Simulation summary

## Cs2Cd2OSe2 (C2/m), (010) surface, 10.8 Å film
GGA-PBEsol results
surface energy: 0.39 J/m^2